Formula & Symmetry & System & Method & Remark & Result \\
\hline
monoclinic Cu2MnSiS3Se & #8 & constrained to the Cu2CdSiS3Se lattice & revTPSS & - & largest on-site spin moment 4.322 μ_B \\
LaCdPSe & R-3m & - & r²SCAN & - & formation energy from the elements -1.3 eV/atom \\
Nb6MnMg & Pm-3 & - & GGA-PBEsol & - & Voigt–Reuss–Hill shear modulus 59.78 GPa; aggregate Young's modulus Y (VRH) 160.9 GPa; elastic constant C11 321.6 GPa; elastic constant C12 100.3 GPa; elastic constant C44 38.57 GPa; ν (Hill average) 0.346 \\
MnCo4Te6 & R-3 & -2% biaxial strain in the (0001) plane & PBEsol+DMFT & not the ground state & calculated bandgap 0.0 eV \\
B2PAs & I-42d & +0.8% uniaxial strain along [001] & PET-MAD-S 1.6 (machine-learned potential) & - & strain-induced change in total energy 0.623 meV per atom; longitudinal stress in uniaxial tension (+) or compression (−) 2.022 GPa \\
trigonal Ca2SF2 & #164 & - & GGA-PBEsol & - & Voigt–Reuss–Hill shear modulus 41.23 GPa; aggregate Young's modulus Y (VRH) 104.0 GPa; elastic constant C11 115.9 GPa; elastic constant C12 42.90 GPa; elastic constant C13 51.75 GPa \\
orthorhombic La2AlSi & #38 & (010)-plane biaxial strain: -3% & GGA-PBEsol & - & DOS near E_F (about ±0.2 eV) 0.705 states/eV per atom; strain-induced change in total energy 15.51 meV per atom; avg. in-plane stress (+ = tension) -3.232 GPa \\
Co4Pt5Cd & P4/mmm & - & DFT-LDA & without LO-TO splitting & ω_max(Γ) 271 cm⁻¹ \\